1. a-InGaZnO4 at a low density of 5.53 g/cm³, Ga atom (bonded to 5 O at 1.89 to 1.95 Å), defect-free, quenched sample 7: LAK on r²SCAN geometries (remark: such values missed their lab check; a learned potential made the glass) NQCC C_Q for Ga-71 7.8 MHz
2. amorphous form of Ga2O3, Ga atom (bonded to 4 O at 1.78 to 1.88 Å), defect-free, quenched sample 3: HSE06 on r²SCAN geometries (remark: such values missed their lab check; a learned potential made the glass; the sign means little, as η is near 1) NQCC C_Q for Ga-71 17.6 MHz